α-PbO2-type germanium dioxide, (010) surface plane, 8.1-Å-thick slab; PBE0@PBE; E<sub>vac</sub> − E<sub>CBM</sub> 5.9 eV
ordered Hf<sub>0.5</sub>Zr<sub>0.5</sub>O<sub>2</sub> (space group P2<sub>1</sub>), (100) surface plane, 15.1-Å-thick slab; GGA-PBEsol; ionisation energy 7.3 eV
PbSbO2Cl (space group Cmcm), (100) surface, 11.4 Å film; GGA-PBE; ionisation energy 6.1 eV
NbGeCSi (space group P3m1), (11-20) surface, 5.5 Å film; PW91 (remark: doubtful); DOS within ~0.2 eV of E<sub>F</sub> 0.348 states/eV per atom